Simulation summary

## CdAgPS4 (C2, no. 5)
PET-MAD-S 1.6 (machine-learned potential) results
volume: 24.5 Å³/atom

## CsAuTe2Se (C2/c), (110) surface, 11.6 Å film
r2SCAN results
ionization energy: 4.21 eV

## Hf-Pd compound HfPd3 (R-3m, no. 166), (0001)-oriented surface, 11.5 Å film
TM results
remark: doubtful: it includes the strain energy of another functional's geometry
surface energy: 2.01 J/m2

## Pt-Au-Cu compound Pt2AuCu (P6_3/mmc, no. 194)
PBEsol results
density of states within about 0.2 eV of the Fermi level: 0.508 states/eV per atom
shear modulus (Hill average): 64.57 GPa
Young's modulus (Hill average): 176.9 GPa
elastic constant C11: 373.9 GPa
elastic constant C12: 180.8 GPa
elastic constant C13: 157.6 GPa